Relaxed structures from a DFT study of Fe on Si's site at the Si core of the basal 90° Shockley partial in SiC (P63mc)

They can include metastable forms and reference structures, such as a clean host or a free molecule. Learned potentials proposed many of the starting structures, and made any amorphous part.

The defect in the dipole's cell (C448FeSi447, charge -2, net moment 4 μB), relaxed in r2SCAN:
896
Lattice="19.5527 -20.1928 -1.5565 17.7566 20.1928 1.5522 0 0 12.3107" pbc="T T T"
Si 8.974 -2.387 -0.185
C 8.889 -5.505 -0.064
C 17.581 -17.963 -0.012
Si 19.367 -17.342 -0.008
C 19.457 -15.448 -0.01
Si 15.937 -14.794 -0.01
Si 21.242 -14.823 -0.011
C 15.973 -12.901 -0.01
C 21.284 -12.921 -0.014
Si 14.206 -12.274 -0.011
Si 19.512 -12.287 -0.012
Si 24.853 -12.308 -0.021
C 14.206 -10.398 -0.012
C 19.521 -10.395 -0.012
C 24.865 -10.399 -0.016
Si 12.428 -9.792 -0.014
Si 17.742 -9.764 -0.011
Si 23.083 -9.754 -0.013
Si 28.432 -9.757 -0.019
C 12.412 -7.916 -0.019
C 17.72 -7.871 -0.011
C 23.074 -7.847 -0.011
C 28.441 -7.833 -0.013
Si 8.883 -7.356 -0.036
Si 14.171 -7.283 -0.012
Si 19.49 -7.238 -0.01
Si 24.857 -7.194 -0.011
Si 30.232 -7.2 -0.021
C 14.129 -5.405 -0.009
C 19.435 -5.35 -0.008
C 24.826 -5.291 -0.007
C 30.258 -5.292 -0.027
Si 10.644 -4.888 -0.02
Si 5.408 -4.814 -0.022
Si 15.875 -4.747 -0.007
Si 21.204 -4.702 -0.01
Si 32.074 -4.682 -0.014
Si 26.618 -4.61 0.018
C 10.652 -3.056 -0.009
C 5.49 -2.927 -0.019
C 15.773 -2.856 0.001
C 21.085 -2.811 -0.011
C 32.159 -2.78 -0.017
Si 13.99 -2.254 0.003
Si 3.789 -2.239 0.01
Si 19.271 -2.196 -0.005
Si 24.667 -2.1 0.008
Si 30.355 -2.099 -0.028
C 13.784 -0.366 0.027
C 19.054 -0.312 -0.001
C 36.012 -0.302 -0.003
C 26.555 -2.7 0.071
C 4.056 -0.346 0.071
Si 5.932 0.243 0.122
Si 11.992 0.228 0.07
Fe 27.324 0.381 0.339
Si 9.406 0.204 1.201
C 8.072 -3.028 1.362
Si 25.194 0.48 1.444
C 8.968 2.095 1.412
C 20.234 -17.979 1.533
C 22.121 -15.466 1.529
C 16.81 -15.428 1.528
Si 23.92 -14.85 1.521
Si 18.584 -14.807 1.528
C 13.328 -12.879 1.528
C 18.625 -12.91 1.527
C 23.954 -12.939 1.52
Si 16.857 -12.28 1.527
Si 22.178 -12.294 1.525
C 11.55 -10.41 1.526
C 16.861 -10.395 1.527
C 22.191 -10.395 1.526
C 27.539 -10.409 1.52
Si 9.772 -9.811 1.522
Si 15.084 -9.775 1.527
Si 20.408 -9.76 1.527
Si 25.76 -9.751 1.523
C 9.765 -7.943 1.51
C 15.063 -7.891 1.526
C 20.391 -7.861 1.529
C 25.761 -7.833 1.527
Si 11.529 -7.327 1.525
Si 16.824 -7.255 1.528
Si 22.168 -7.222 1.528
Si 27.547 -7.179 1.53
C 6.256 -5.457 1.515
C 11.508 -5.464 1.529
C 16.772 -5.37 1.531
C 22.118 -5.33 1.53
C 27.552 -5.268 1.539
Si 8.029 -4.879 1.456
Si 13.242 -4.787 1.529
Si 18.528 -4.724 1.531
Si 23.895 -4.668 1.529
Si 29.377 -4.642 1.523
C 2.889 -2.871 1.541
C 13.167 -2.896 1.541
C 18.411 -2.832 1.534
C 23.777 -2.778 1.531
C 29.443 -2.76 1.519
Si 6.372 -2.359 1.526
Si 11.396 -2.311 1.526
Si 16.613 -2.216 1.541
Si 21.948 -2.17 1.53
Si 33.106 -2.167 1.529
C 21.696 -0.293 1.529
C 33.362 -0.276 1.507
Si 19.904 0.327 1.539
Si 35.156 0.338 1.527
Si 29.88 0.411 1.54
C 14.382 2.178 1.549
C 19.727 2.221 1.542
Si 5.181 2.797 1.544
Si 10.753 2.758 1.514
Si 16.157 2.821 1.545
Si 21.481 2.859 1.54
Si 31.847 2.897 1.546
C 5.25 4.697 1.535
C 10.688 4.66 1.53
C 16.068 4.713 1.542
C 21.398 4.748 1.545
C 31.926 4.787 1.544
Si 7.056 5.309 1.507
Si 12.47 5.317 1.538
Si 17.842 5.354 1.542
Si 23.157 5.392 1.549
Si 28.422 5.447 1.545
C 7.078 7.229 1.525
C 12.444 7.227 1.539
C 17.798 7.251 1.542
C 23.119 7.279 1.547
C 28.426 7.322 1.543
Si 10.655 7.857 1.536
Si 16.014 7.87 1.542
Si 21.346 7.882 1.544
Si 26.651 7.907 1.548
C 10.658 9.772 1.539
C 16.006 9.765 1.542
C 21.329 9.764 1.542
C 26.644 9.775 1.538
Si 14.229 10.405 1.542
Si 19.559 10.394 1.542
Si 24.868 10.379 1.539
C 24.866 12.25 1.534
C 14.251 12.31 1.545
C 19.572 12.287 1.543
Si 16.038 12.932 1.545
Si 21.347 12.897 1.541
C 16.094 14.825 1.548
C 21.389 14.78 1.542
Si 17.889 15.451 1.549
Si 27.633 -2.041 1.605
C 11.155 -0.421 1.592
C 1.346 -0.316 1.551
C 16.39 -0.33 1.558
Si 3.151 0.302 1.568
Si 14.572 0.285 1.582
C 3.354 2.194 1.551
C 30.083 2.306 1.56
C 24.922 2.354 1.555
Si 26.685 2.924 1.563
C 26.668 4.829 1.577
C 18.004 17.347 1.555
Si 16.251 17.997 1.553
C 6.745 -0.523 1.758
C 28.195 -0.303 1.936
C 8.278 -0.527 2.471
Si 8.808 -2.359 2.905
Si 8.882 -7.343 3.044
C 8.878 -5.48 3.019
Si 10.618 -4.833 3.049
Si 24.675 -2.11 3.048
C 24.373 -0.243 3.025
C 30.823 -0.226 3.029
Si 7.942 2.72 2.971
C 7.955 4.642 3.025
C 17.579 -17.962 3.067
Si 19.365 -17.341 3.07
C 19.455 -15.447 3.068
Si 15.949 -14.78 3.068
Si 21.241 -14.822 3.066
C 15.979 -12.893 3.068
C 21.283 -12.92 3.064
Si 14.207 -12.278 3.068
Si 19.511 -12.287 3.066
Si 24.855 -12.31 3.057
C 14.207 -10.402 3.067
C 19.52 -10.395 3.067
C 24.867 -10.4 3.062
Si 12.431 -9.797 3.064
Si 17.742 -9.765 3.067
Si 23.084 -9.754 3.064
Si 28.432 -9.755 3.061
C 12.418 -7.926 3.059
C 17.719 -7.873 3.067
C 23.075 -7.846 3.067
C 28.441 -7.83 3.069
Si 14.173 -7.284 3.063
Si 19.489 -7.239 3.068
Si 24.858 -7.194 3.065
Si 30.232 -7.197 3.071
C 14.132 -5.405 3.064
C 19.434 -5.351 3.07
C 24.827 -5.292 3.067
C 30.259 -5.285 3.078
Si 5.408 -4.819 3.064
Si 15.875 -4.745 3.07
Si 21.201 -4.704 3.069
Si 32.079 -4.684 3.071
Si 26.616 -4.609 3.068
C 5.496 -2.941 3.072
C 10.575 -2.937 3.056
C 15.769 -2.852 3.077
C 21.08 -2.815 3.069
C 32.172 -2.792 3.078
C 26.551 -2.692 3.077
Si 3.784 -2.248 3.08
Si 13.981 -2.248 3.085
Si 19.268 -2.197 3.073
Si 30.382 -2.082 3.054
C 13.698 -0.365 3.139
C 3.973 -0.35 3.11
C 19.045 -0.314 3.071
C 36.005 -0.301 3.077
Si 5.766 0.24 3.146
Si 0.502 0.321 3.094
Si 17.251 0.311 3.085
Si 22.562 0.354 3.052
Si 32.56 0.369 3.059
C 6.069 2.131 3.067
C 11.662 2.12 3.085
C 17.07 2.205 3.081
C 22.355 2.244 3.083
C 32.715 2.264 3.079
Si 2.486 2.831 3.093
Si 13.455 2.783 3.089
Si 18.83 2.841 3.078
Si 24.085 2.913 3.087
Si 34.483 2.873 3.078
Si 29.274 2.998 3.096
C 13.377 4.681 3.079
C 18.741 4.73 3.08
C 24.033 4.795 3.099
C 29.302 4.857 3.085
Si 9.759 5.281 3.064
Si 15.159 5.336 3.081
Si 20.506 5.37 3.081
Si 25.789 5.431 3.098
Si 31.068 5.436 3.082
C 9.758 7.208 3.073
C 15.122 7.239 3.081
C 20.463 7.262 3.082
C 25.769 7.309 3.091
Si 7.978 7.866 3.068
Si 13.334 7.862 3.08
Si 18.685 7.877 3.081
Si 23.997 7.897 3.084
Si 29.308 7.914 3.081
C 13.331 9.768 3.081
C 18.672 9.765 3.081
C 23.983 9.769 3.079
Si 11.552 10.423 3.079
Si 16.899 10.4 3.081
Si 22.212 10.387 3.08
C 11.568 12.344 3.081
C 16.918 12.298 3.083
C 22.216 12.27 3.079
Si 18.699 12.918 3.083
Si 23.99 12.866 3.073
Si 13.363 12.957 3.082
C 18.753 14.808 3.086
C 13.409 14.855 3.083
Si 20.537 15.427 3.084
Si 15.216 15.472 3.086
C 15.326 17.368 3.089
Si 18.909 17.98 3.095
Si 11.822 0.22 3.186
C 27.535 2.376 3.161
Si 27.877 0.564 3.504
Si 8.339 0.213 4.293
C 8.057 -3.007 4.495
Si 29.976 0.549 4.502
C 8.796 2.081 4.502
C 20.233 -17.978 4.608
Si 22.036 -17.359 4.611
C 22.121 -15.464 4.603
C 16.807 -15.432 4.607
Si 18.583 -14.809 4.608
Si 23.919 -14.849 4.596
C 13.323 -12.887 4.607
C 18.624 -12.912 4.606
C 23.954 -12.938 4.596
Si 16.856 -12.281 4.607
Si 22.178 -12.294 4.602
C 11.55 -10.409 4.603
C 16.86 -10.396 4.607
C 22.191 -10.395 4.603
C 27.539 -10.411 4.596
Si 9.773 -9.811 4.597
Si 15.084 -9.775 4.605
Si 20.409 -9.759 4.605
Si 25.76 -9.75 4.601
C 9.766 -7.944 4.583
C 15.062 -7.889 4.604
C 20.392 -7.86 4.606
C 25.76 -7.83 4.605
Si 11.528 -7.324 4.589
Si 16.824 -7.255 4.606
Si 22.17 -7.22 4.606
Si 27.544 -7.171 4.608
C 6.257 -5.463 4.596
C 11.507 -5.458 4.582
C 16.771 -5.37 4.609
C 22.122 -5.327 4.608
C 27.533 -5.244 4.618
Si 8.02 -4.87 4.556
Si 13.248 -4.798 4.603
Si 18.527 -4.724 4.609
Si 23.902 -4.665 4.606
Si 29.335 -4.591 4.603
C 2.891 -2.865 4.621
C 13.181 -2.917 4.613
C 18.41 -2.832 4.612
C 23.799 -2.77 4.604
C 29.332 -2.624 4.603
Si 11.415 -2.365 4.626
Si 6.376 -2.3 4.608
Si 16.613 -2.216 4.616
Si 21.949 -2.169 4.605
Si 33.121 -2.168 4.605
C 1.361 -0.317 4.642
C 16.403 -0.33 4.623
C 21.679 -0.292 4.585
C 33.371 -0.278 4.611
Si 14.597 0.287 4.64
Si 19.891 0.327 4.604
Si 35.16 0.338 4.619
Si 25.104 0.382 4.603
C 3.369 2.188 4.635
C 14.398 2.181 4.622
C 19.719 2.221 4.617
C 24.955 2.285 4.634
C 30.151 2.404 4.629
Si 10.684 2.685 4.598
Si 5.202 2.782 4.627
Si 16.164 2.824 4.62
Si 21.468 2.861 4.614
Si 31.893 2.941 4.621
C 10.655 4.62 4.609
C 5.257 4.687 4.615
C 16.072 4.715 4.619
C 21.393 4.751 4.62
C 31.945 4.816 4.621
Si 7.064 5.295 4.587
Si 12.454 5.297 4.615
Si 17.844 5.355 4.619
Si 23.146 5.41 4.623
Si 28.424 5.444 4.63
C 7.08 7.222 4.603
C 12.436 7.216 4.616
C 17.799 7.252 4.62
C 23.114 7.289 4.623
C 28.426 7.318 4.624
Si 10.653 7.857 4.613
Si 16.015 7.871 4.619
Si 21.342 7.887 4.621
Si 26.65 7.909 4.624
C 10.657 9.773 4.616
C 16.007 9.766 4.619
C 21.327 9.767 4.619
C 26.644 9.775 4.615
Si 14.229 10.407 4.619
Si 19.558 10.395 4.62
Si 24.869 10.381 4.616
C 14.25 12.313 4.62
C 19.57 12.287 4.621
C 24.867 12.254 4.611
Si 16.038 12.933 4.621
Si 21.346 12.896 4.619
C 16.094 14.826 4.623
C 21.388 14.779 4.621
Si 17.889 15.452 4.625
C 18.004 17.35 4.632
Si 16.25 17.997 4.629
Si 27.367 -2.053 4.66
C 6.594 -0.403 4.688
Si 3.179 0.298 4.667
Si 26.67 2.971 4.669
C 26.66 4.837 4.65
C 11.025 -0.534 4.836
C 26.868 -0.232 4.823
C 9.482 -0.555 5.513
Si 8.974 -2.387 5.97
C 17.582 -17.964 6.144
Si 19.369 -17.342 6.148
C 19.457 -15.448 6.146
Si 15.937 -14.796 6.145
Si 21.243 -14.823 6.144
C 15.971 -12.903 6.144
C 21.284 -12.921 6.142
Si 14.204 -12.277 6.145
Si 19.512 -12.287 6.144
Si 24.853 -12.308 6.134
C 14.205 -10.4 6.143
C 19.521 -10.395 6.144
C 24.865 -10.399 6.139
Si 12.429 -9.792 6.141
Si 17.742 -9.764 6.144
Si 23.084 -9.753 6.142
Si 28.433 -9.758 6.136
C 12.412 -7.915 6.136
C 17.72 -7.872 6.145
C 23.075 -7.846 6.145
C 28.443 -7.834 6.14
Si 8.883 -7.356 6.12
Si 14.171 -7.282 6.143
Si 19.49 -7.239 6.145
Si 24.858 -7.194 6.145
Si 30.233 -7.2 6.133
C 8.889 -5.505 6.092
C 14.129 -5.404 6.146
C 19.434 -5.35 6.147
C 30.261 -5.288 6.128
Si 10.644 -4.888 6.136
Si 5.408 -4.814 6.134
Si 15.875 -4.747 6.149
Si 21.201 -4.703 6.146
Si 32.079 -4.684 6.14
C 10.652 -3.056 6.146
C 5.49 -2.926 6.136
C 21.08 -2.811 6.146
C 32.167 -2.783 6.137
Si 30.374 -2.1 6.123
C 24.226 -0.26 6.115
C 30.674 -0.215 6.093
Si 22.485 0.349 6.133
Si 32.503 0.37 6.13
C 11.689 2.121 6.141
Si 7.953 2.723 6.09
C 7.958 4.645 6.124
Si 9.76 5.284 6.143
Si 7.978 7.865 6.144
C 24.827 -5.289 6.15
Si 26.618 -4.614 6.18
C 15.773 -2.856 6.156
C 26.56 -2.689 6.237
Si 13.99 -2.254 6.158
Si 3.789 -2.239 6.166
Si 19.266 -2.196 6.151
Si 24.639 -2.113 6.169
C 13.784 -0.366 6.182
C 4.056 -0.346 6.227
C 19.046 -0.312 6.154
C 36.014 -0.302 6.153
Si 11.992 0.229 6.226
Si 0.498 0.323 6.169
Si 17.241 0.311 6.166
C 6.1 2.14 6.183
C 17.066 2.204 6.162
C 22.342 2.247 6.152
C 32.706 2.259 6.159
C 27.51 2.357 6.226
Si 13.467 2.795 6.152
Si 18.828 2.84 6.158
Si 24.068 2.931 6.153
Si 29.265 2.945 6.177
Si 34.481 2.868 6.16
C 13.382 4.688 6.155
C 18.74 4.729 6.159
C 24.025 4.804 6.158
C 29.292 4.824 6.17
Si 15.162 5.339 6.156
Si 20.504 5.37 6.159
Si 25.783 5.44 6.178
Si 31.061 5.423 6.161
C 9.759 7.211 6.15
C 15.124 7.241 6.157
C 20.462 7.262 6.16
C 25.768 7.312 6.166
Si 13.335 7.861 6.154
Si 18.685 7.877 6.159
Si 23.994 7.899 6.162
Si 29.308 7.917 6.16
C 13.333 9.766 6.156
C 18.671 9.765 6.159
C 23.983 9.77 6.156
Si 11.555 10.418 6.155
Si 16.898 10.4 6.159
Si 22.212 10.388 6.158
C 11.574 12.333 6.158
C 16.918 12.299 6.16
C 22.216 12.27 6.157
Si 18.698 12.919 6.16
Si 23.991 12.863 6.152
Si 13.366 12.954 6.16
C 18.753 14.809 6.163
C 13.416 14.851 6.163
Si 20.538 15.43 6.162
Si 15.221 15.47 6.164
C 15.334 17.366 6.168
Si 18.911 17.981 6.174
Si 5.932 0.243 6.278
Si 27.16 0.538 6.531
Si 9.406 0.204 7.357
C 8.072 -3.028 7.518
Si 8.029 -4.879 7.612
Si 25.069 0.534 7.577
C 8.968 2.095 7.568
C 20.233 -17.98 7.69
C 22.121 -15.466 7.684
C 16.808 -15.431 7.683
Si 23.919 -14.851 7.676
Si 18.582 -14.809 7.683
C 13.327 -12.881 7.684
C 18.624 -12.912 7.682
C 23.954 -12.94 7.675
Si 16.856 -12.282 7.682
Si 22.178 -12.294 7.68
C 11.55 -10.409 7.681
C 16.86 -10.397 7.682
C 22.191 -10.395 7.681
C 27.54 -10.41 7.675
Si 9.772 -9.81 7.679
Si 15.084 -9.776 7.682
Si 20.408 -9.76 7.683
Si 25.76 -9.752 7.678
C 9.764 -7.943 7.666
C 15.063 -7.891 7.68
C 20.39 -7.862 7.684
C 25.762 -7.835 7.682
Si 11.529 -7.327 7.681
Si 16.824 -7.255 7.684
Si 22.167 -7.222 7.684
Si 27.55 -7.187 7.684
C 6.256 -5.457 7.67
C 11.508 -5.464 7.684
C 16.771 -5.37 7.687
C 22.116 -5.331 7.686
C 27.559 -5.278 7.691
Si 13.242 -4.787 7.684
Si 18.527 -4.723 7.687
Si 23.893 -4.671 7.688
Si 29.384 -4.653 7.683
C 2.889 -2.871 7.696
C 13.167 -2.896 7.697
C 18.41 -2.831 7.691
C 23.77 -2.782 7.692
C 29.458 -2.761 7.683
Si 6.372 -2.359 7.681
Si 11.396 -2.311 7.681
Si 16.611 -2.215 7.697
Si 21.938 -2.171 7.689
Si 33.114 -2.17 7.683
C 11.155 -0.421 7.747
C 1.346 -0.316 7.708
C 16.389 -0.33 7.715
C 21.678 -0.291 7.687
C 33.365 -0.279 7.666
Si 3.151 0.302 7.724
Si 14.572 0.285 7.738
Si 19.891 0.327 7.696
Si 35.159 0.337 7.685
Si 29.932 0.391 7.682
C 3.355 2.194 7.707
C 14.382 2.178 7.705
C 19.722 2.221 7.697
C 30.086 2.288 7.713
C 24.905 2.392 7.706
Si 5.181 2.797 7.699
Si 10.753 2.758 7.67
Si 16.157 2.821 7.701
Si 21.472 2.863 7.697
Si 31.855 2.892 7.701
C 5.25 4.697 7.69
C 10.688 4.66 7.685
C 16.068 4.713 7.697
C 21.394 4.75 7.7
C 31.922 4.782 7.699
C 26.662 4.852 7.725
Si 7.057 5.309 7.663
Si 12.471 5.317 7.694
Si 17.841 5.354 7.698
Si 23.149 5.401 7.706
Si 28.424 5.455 7.706
C 7.078 7.229 7.68
C 12.444 7.227 7.694
C 17.798 7.251 7.698
C 23.117 7.284 7.701
C 28.425 7.325 7.698
Si 10.655 7.856 7.691
Si 16.014 7.87 7.697
Si 21.343 7.885 7.699
Si 26.649 7.913 7.702
C 10.658 9.772 7.694
C 16.007 9.765 7.697
C 21.328 9.766 7.697
C 26.644 9.778 7.692
Si 14.229 10.405 7.697
Si 19.558 10.395 7.698
Si 24.867 10.38 7.695
C 14.251 12.31 7.698
C 19.571 12.287 7.698
C 24.865 12.251 7.69
Si 16.038 12.932 7.7
Si 21.347 12.898 7.696
C 16.095 14.825 7.702
C 21.389 14.781 7.697
Si 17.889 15.451 7.703
C 18.005 17.347 7.71
Si 16.253 17.997 7.707
Si 27.659 -2.092 7.752
Si 26.66 2.991 7.758
C 6.745 -0.523 7.914
C 28.174 -0.244 7.852
C 8.278 -0.527 8.627
Si 8.808 -2.359 9.06
Si 7.942 2.719 9.127
C 17.575 -17.963 9.224
Si 19.363 -17.341 9.226
C 19.453 -15.448 9.223
Si 15.946 -14.783 9.223
Si 21.24 -14.823 9.221
C 15.979 -12.896 9.222
C 21.283 -12.921 9.219
Si 14.208 -12.277 9.224
Si 19.51 -12.287 9.221
Si 24.855 -12.31 9.212
C 14.208 -10.401 9.221
C 19.52 -10.395 9.222
C 24.867 -10.401 9.217
Si 12.431 -9.797 9.22
Si 17.741 -9.766 9.222
Si 23.084 -9.755 9.22
Si 28.433 -9.758 9.216
C 12.418 -7.926 9.214
C 17.719 -7.873 9.223
C 23.075 -7.848 9.222
C 28.442 -7.835 9.224
Si 8.883 -7.343 9.2
Si 14.173 -7.284 9.218
Si 19.489 -7.239 9.223
Si 24.858 -7.197 9.222
Si 30.234 -7.202 9.227
C 8.878 -5.48 9.175
C 14.132 -5.406 9.219
C 19.433 -5.351 9.226
C 24.828 -5.296 9.221
C 30.263 -5.293 9.234
Si 5.408 -4.819 9.22
Si 10.618 -4.833 9.204
Si 15.874 -4.745 9.226
Si 21.201 -4.704 9.226
Si 32.084 -4.693 9.227
Si 26.621 -4.623 9.218
C 5.496 -2.941 9.228
C 10.575 -2.937 9.211
C 15.769 -2.852 9.233
C 21.078 -2.814 9.228
C 32.184 -2.801 9.232
C 26.568 -2.717 9.209
Si 3.784 -2.248 9.236
Si 13.98 -2.247 9.241
Si 19.267 -2.197 9.231
Si 24.686 -2.108 9.202
Si 30.406 -2.108 9.228
C 19.045 -0.314 9.232
C 36.003 -0.301 9.235
C 24.372 -0.231 9.16
C 30.81 -0.248 9.187
Si 17.25 0.311 9.243
Si 22.551 0.357 9.207
Si 32.55 0.36 9.218
C 6.069 2.131 9.222
C 11.662 2.12 9.241
C 17.07 2.205 9.238
C 22.351 2.248 9.236
C 32.711 2.256 9.234
Si 2.486 2.83 9.249
Si 13.455 2.783 9.244
Si 18.83 2.842 9.236
Si 34.481 2.869 9.234
C 7.955 4.642 9.18
C 13.377 4.681 9.235
C 18.741 4.731 9.236
C 29.3 4.85 9.238
Si 9.759 5.28 9.219
Si 15.159 5.335 9.237
Si 20.505 5.371 9.239
Si 31.066 5.432 9.239
C 9.758 7.208 9.228
C 15.122 7.239 9.236
C 20.463 7.262 9.238
C 25.767 7.317 9.243
Si 7.978 7.865 9.223
Si 13.334 7.862 9.235
Si 18.685 7.877 9.237
Si 23.994 7.9 9.241
Si 29.309 7.916 9.238
C 13.332 9.767 9.236
C 18.672 9.765 9.236
C 23.982 9.771 9.235
Si 11.553 10.422 9.233
Si 16.899 10.4 9.236
Si 22.211 10.388 9.236
C 11.569 12.342 9.236
C 16.918 12.298 9.238
C 22.216 12.271 9.235
Si 18.698 12.918 9.238
Si 23.99 12.866 9.228
Si 13.365 12.954 9.236
C 18.753 14.808 9.241
C 13.412 14.852 9.238
Si 20.537 15.427 9.239
Si 15.219 15.47 9.241
C 15.33 17.367 9.244
C 13.698 -0.365 9.296
C 3.974 -0.35 9.266
Si 5.766 0.24 9.301
Si 11.822 0.22 9.342
Si 0.501 0.321 9.251
C 27.522 2.379 9.29
Si 24.076 2.927 9.262
Si 29.269 2.988 9.252
C 24.028 4.805 9.253
Si 25.784 5.445 9.262
Si 18.909 17.98 9.25
Si 27.851 0.552 9.562
Si 8.339 0.213 10.448
C 9.765 -7.945 10.739
Si 11.528 -7.325 10.744
C 11.507 -5.458 10.737
Si 8.02 -4.87 10.711
C 8.057 -3.008 10.651
C 21.698 -0.29 10.746
Si 29.923 0.54 10.654
C 8.796 2.081 10.657
Si 7.064 5.295 10.742
C 20.232 -17.978 10.763
Si 22.036 -17.359 10.766
C 22.12 -15.464 10.759
C 16.806 -15.433 10.762
Si 18.581 -14.81 10.763
Si 23.919 -14.849 10.751
C 13.329 -12.88 10.763
C 18.624 -12.912 10.761
C 23.954 -12.939 10.751
Si 16.856 -12.281 10.762
Si 22.178 -12.294 10.757
C 11.55 -10.41 10.758
C 16.86 -10.396 10.762
C 22.191 -10.395 10.759
C 27.539 -10.411 10.752
Si 9.773 -9.812 10.754
Si 15.084 -9.774 10.76
Si 20.409 -9.759 10.76
Si 25.76 -9.751 10.756
C 15.062 -7.889 10.759
C 20.392 -7.86 10.761
C 25.76 -7.833 10.76
Si 16.824 -7.255 10.761
Si 22.17 -7.219 10.761
Si 27.544 -7.174 10.763
C 6.257 -5.463 10.752
C 16.771 -5.37 10.764
C 22.124 -5.326 10.762
C 27.535 -5.253 10.77
Si 13.248 -4.798 10.758
Si 18.527 -4.724 10.765
Si 23.906 -4.662 10.761
Si 29.335 -4.597 10.758
C 2.891 -2.865 10.776
C 13.181 -2.918 10.768
C 18.41 -2.833 10.769
C 23.808 -2.765 10.755
C 29.337 -2.637 10.751
Si 11.415 -2.365 10.781
Si 6.376 -2.3 10.764
Si 16.613 -2.216 10.773
Si 21.959 -2.168 10.76
Si 33.12 -2.17 10.767
Si 27.361 -2.046 10.81
C 6.594 -0.403 10.843
C 1.361 -0.317 10.798
C 16.404 -0.33 10.78
C 26.839 -0.287 10.789
C 33.358 -0.28 10.77
Si 3.178 0.297 10.823
Si 14.597 0.287 10.796
Si 19.903 0.327 10.763
Si 35.151 0.338 10.777
Si 25.146 0.389 10.755
C 3.369 2.188 10.79
C 14.398 2.181 10.778
C 19.722 2.221 10.773
C 24.958 2.289 10.779
C 30.139 2.391 10.778
Si 10.684 2.685 10.753
Si 5.202 2.782 10.783
Si 16.165 2.824 10.776
Si 21.472 2.86 10.776
Si 31.881 2.932 10.776
Si 26.681 2.964 10.845
C 10.655 4.62 10.764
C 5.257 4.687 10.77
C 16.072 4.714 10.775
C 21.395 4.75 10.777
C 26.661 4.844 10.79
C 31.943 4.81 10.775
Si 12.454 5.297 10.77
Si 17.844 5.355 10.775
Si 23.15 5.408 10.786
Si 28.424 5.444 10.789
C 7.081 7.221 10.758
C 12.436 7.216 10.772
C 17.799 7.252 10.775
C 23.115 7.288 10.78
C 28.427 7.32 10.777
Si 10.653 7.856 10.768
Si 16.016 7.871 10.774
Si 21.343 7.886 10.777
Si 26.651 7.907 10.782
C 10.658 9.772 10.771
C 16.007 9.766 10.775
C 21.327 9.766 10.775
C 26.643 9.774 10.771
Si 14.229 10.407 10.774
Si 19.558 10.395 10.776
Si 24.869 10.381 10.772
C 14.251 12.312 10.776
C 19.57 12.287 10.776
C 24.867 12.254 10.767
Si 16.038 12.933 10.777
Si 21.346 12.896 10.775
C 16.095 14.826 10.78
C 21.388 14.779 10.776
Si 17.889 15.452 10.781
C 18.004 17.35 10.788
Si 16.25 17.996 10.786
C 11.024 -0.535 10.991
C 9.482 -0.555 11.668
Si 7.953 2.723 12.245
C 24.274 -0.253 12.271
C 30.637 -0.214 12.254
Si 0.496 0.323 12.324
Si 17.246 0.311 12.322
Si 22.529 0.352 12.295
Si 32.479 0.371 12.291
C 6.1 2.14 12.339
C 11.689 2.121 12.297
C 17.069 2.204 12.318
C 22.352 2.245 12.309
C 32.697 2.259 12.314
Si 13.467 2.795 12.308
Si 18.831 2.839 12.315
Si 24.089 2.91 12.319
Si 34.474 2.867 12.316
Si 29.245 2.953 12.327
C 7.958 4.645 12.28
C 13.382 4.688 12.31
C 18.742 4.729 12.315
C 24.034 4.793 12.316
C 29.308 4.841 12.322
Si 9.76 5.284 12.299
Si 15.162 5.339 12.311
Si 20.507 5.369 12.316
Si 25.794 5.424 12.338
Si 31.064 5.431 12.316
C 9.759 7.21 12.306
C 15.124 7.24 12.312
C 20.463 7.261 12.316
C 25.771 7.305 12.323
Si 7.978 7.865 12.3
Si 13.335 7.861 12.31
Si 18.686 7.876 12.315
Si 23.999 7.895 12.319
Si 29.31 7.915 12.316
C 13.334 9.765 12.311
C 18.672 9.765 12.314
C 23.984 9.768 12.312
Si 11.555 10.417 12.311
Si 16.899 10.4 12.314
Si 22.213 10.386 12.313
C 11.574 12.33 12.314
C 16.918 12.298 12.316
C 22.217 12.269 12.312
Si 18.699 12.919 12.316
Si 23.991 12.863 12.307
Si 13.366 12.952 12.317
C 13.416 14.849 12.32
C 18.753 14.809 12.319
Si 20.538 15.43 12.318
Si 15.22 15.469 12.32
C 15.334 17.366 12.325
Si 18.911 17.98 12.33
C 27.528 2.409 12.352
